Q: What does r²SCAN give for InAs (space group Pa-3)?
A: The Vickers hardness (empirical estimate) is 4.719 GPa, the longitudinal speed of sound in a polycrystal is 4.020 km/s, the transverse speed of sound in a polycrystal is 2.276 km/s and the elastic Debye temperature is 254.0 K.
Experiment gives InAs (F-43m) a Knoop hardness of 380 kgf/mm², or 3.73 GPa (25 g load, orientation-dependent), a longitudinal speed of sound of 4.35 km/s, a transverse speed of sound of 2.35 km/s and a Debye temperature of 249 K (bulk value).